DFT results

## BaPdN (P42/mmc), O substituting for N, 1 in 8
rev-vdW-DF2 results
remark: doubtful: it includes the strain energy of another functional's geometry
energy of substitution: -2.88 eV

## SrAgO₂ (C2/m), Pt_Ag center (10-fold site), site fraction 1/6
BLYP results
remark: doubtful: it includes the strain energy of another functional's geometry
energy of substitution: -0.75 eV

## pyrite-type GeN₂ (Pa3̄), Au_Ge center, site fraction 1/8
DFT-LDA results
remark: doubtful: it includes the strain energy of another functional's geometry
energy of substitution: 3.96 eV

## BiTeO₄ (P1), Sb_Bi center (site 3 of 3), site fraction 1/8
DFT (r2SCAN) results
energy of substitution: 0.06 eV